First-principles data

MoO₂Br₂(ads) on CH₃-precovered Mo(321) with a CH₃ areal density of 7.2 × 10^14 cm⁻², A = 1.11 nm² | RPBE//rev-vdW-DF2 (remark: the same calculation in rev-vdW-DF2 missed its lab check on clean surfaces; the layer rearranges into a higher form than its reference, and a lower one may exist; the search may have missed a lower arrangement of the layer) | adsorption energy E_ads (negative = bound): -0.74 eV
ZrCl₄ adsorbed on α-quartz SiO₂(101̄0) with 7.6 vicinal silanols per nm², adsorbed as the whole molecule, 0.76 per square nanometre | HSE06-D3//r2SCAN+rVV10 (remark: the same calculation in r2SCAN+rVV10 missed its lab check) | adsorption energy (negative if bound): -1.08 eV
hexafluorobutadiene adsorbed on bare monoclinic HfO2(001), adsorbed as the whole molecule, 0.95 per square nanometre | HSE06-D3//r2SCAN+rVV10 (remark: not checked against measurements; the surface is metastable, as it has a lower form; at best metastable, as a reacted form is lower in r2SCAN+rVV10; a bond of the surface opens) | adsorption energy (negative if bound): -2.22 eV
HiPr-amd adsorbed on Al/Cu-terminated η2-CuAl(001) (axes b < c < a), HiPr-amd: N,N'-diisopropylacetamidine | optB88-vdW//rev-vdW-DF2 (remark: the same calculation in rev-vdW-DF2 missed its lab check) | adsorption energy E_ads (negative = bound): -2.20 eV | formation energy referenced to gas-phase CH₄, NH₃ and H₂: 4.43 eV
RuF₅(ads) on C₂H₅-precovered Ru(0001) with a C₂H₅ areal density of 4.9 × 10^14 cm⁻², A = 1.02 nm² | rev-vdW-DF2 (remark: this method missed its lab check on clean surfaces; the layer rearranges into a higher form than its reference, and a lower one may exist; the layer has a lower arrangement that the search missed; the search may have missed a lower arrangement of the layer) | adsorption energy E_ads (negative = bound): -4.40 eV | weakening of adsorption relative to the clean surface (positive if weaker): 0.03 eV
atomic I adsorbed on Ru/Si-terminated CsCl-type RuSi(110) precovered with 2.1 tmm per nm², 0.97 nm² cell, tmm: trimethylenemethane | optB88-vdW//rev-vdW-DF2 (remark: the same calculation in rev-vdW-DF2 missed its lab check on clean surfaces) | adsorption energy E_ads (negative = bound): -2.83 eV | weakening of adsorption relative to the clean surface (positive if weaker): -0.16 eV
SiH₃CH₃ adsorbed on an IrSi(011) slab (axes b < a < c), Si-terminated and precovered with 8.9 Cl per nm², A = 1.57 nm² | optB88-vdW//rev-vdW-DF2 (remark: the same calculation in rev-vdW-DF2 missed its lab check on clean surfaces) | adsorption energy E_ads (negative = bound): -0.37 eV
OH on pristine rutile-type GeO₂(110), adsorbed as the whole molecule, 0.93 per square nanometre | rev-vdW-DF2//r2SCAN+rVV10 (remark: not checked against measurements; a self-trapped state could be lower; the gap nearly closes, so it's sensitive to the cell and method; depends on the slab's thickness) | adsorption energy (negative if bound): -1.65 eV
SiMe3Cl adsorbed on amorphous Si3N4 with 4.3 F and 4.3 NH per nm², coverage 0.86 per nm², intact | RPBE-D3//r2SCAN+rVV10 (remark: not checked against measurements; one small patch, and a learned potential made the glass; the surface is metastable, as it has a lower form) | adsorption energy (negative if bound): -0.64 eV
IrF₆ adsorbed on the Ir(211) surface precovered with 3.7 × 10^14 Si atoms/cm², A = 1.09 nm² | RPBE//rev-vdW-DF2 (remark: the same calculation in rev-vdW-DF2 missed its lab check on clean surfaces; it may split as it lands) | adsorption energy E_ads (negative = bound): -2.77 eV
Al(C₂H₅)₂Cl adsorbed on Al/Cu-terminated θ-CuAl₂ (101) slab | rev-vdW-DF2 (remark: this method missed its lab check) | adsorption energy E_ads (negative = bound): -1.45 eV | E_form using solid Al and CH₄, HCl and H₂ gases as references: 0.28 eV
trisilylamine adsorbed on fluorinated rutile TiO2(110), with 5.2 terminal F and 5.2 bridging F per nm², adsorbed as the whole molecule, 0.87 per square nanometre | RPBE-D3//r2SCAN+rVV10 (remark: not checked against measurements; the gap nearly closes, so it's sensitive to the cell and method; depends on the slab's thickness; the surface is metastable, as it has a lower form; at best metastable, as a reacted form is lower in r2SCAN+rVV10) | adsorption energy (negative if bound): -0.43 eV
Co(acac)2 adsorbed on Si-terminated CoSi2(111) precovered with 6.1 Co per nm², 1.49 nm² cell, acac: acetylacetonate | r2SCAN+rVV10//rev-vdW-DF2 (remark: the same calculation in rev-vdW-DF2 missed its lab check on clean surfaces; may include the slab's own magnetism; may be bound too weakly, as this method favours another spin) | adsorption energy E_ads (negative = bound): -3.38 eV | weakening of adsorption relative to the clean surface (positive if weaker): -1.21 eV
atomic I on Si-terminated tetragonal MoSi₂(112) with 4.0 PF₃ per nm² preadsorbed, A = 1.24 nm² | rev-vdW-DF2 (remark: this method missed its lab check on clean surfaces; the layer rearranges into a lower form than its reference; an adsorbed state may be short-lived; the layer has a lower arrangement that the search missed; the search may have missed a lower arrangement of the layer) | adsorption energy E_ads (negative = bound): -2.78 eV
adsorbed BH₃ on Rh(211) bearing 1.7 preadsorbed 1,1,1,5,5,5-hexafluoroacetylacetonate (hfac) groups per nm², 1.78 nm² cell, hfac: hexafluoroacetylacetonate | optB88-vdW//rev-vdW-DF2 (remark: the same calculation in rev-vdW-DF2 missed its lab check on clean surfaces; the layer has a lower arrangement that the search missed; the search may have missed a lower arrangement of the layer) | adsorption energy E_ads (negative = bound): -2.49 eV
pyridine adsorbed on fluorinated bixbyite Y2O3(111), with 9.3 F per nm², adsorbed as the whole molecule, 0.52 per square nanometre | rev-vdW-DF2//r2SCAN+rVV10 (remark: not checked against measurements; one of several forms of this termination) | adsorption energy (negative if bound): -1.01 eV